Cu(111) (clean surface), ordered monolayer of the thiol C2H6S (R-SH → RS* + ½ H2, R = ethyl), 3.64 molecules/nm², 1 per cell | r2SCAN+rVV10 on rev-vdW-DF2 geometries (remark: this kind of calculation missed its lab check; without the metal adatoms that real thiolates bind; such changes were mostly too negative) | work function shift ΔΦ on coating: -1.15 eV
Mo(110) (clean surface), ordered monolayer of the phosphonic acid C8H19O3P (R-PO(OH)2 → RPO3* + H2, R = octyl), 4.77 molecules/nm², 1 per cell | optB88-vdW on rev-vdW-DF2 geometries (remark: this kind of calculation missed its lab check; such changes were mostly too negative; noisy by about 0.05 eV) | work function shift ΔΦ on coating: -1.25 eV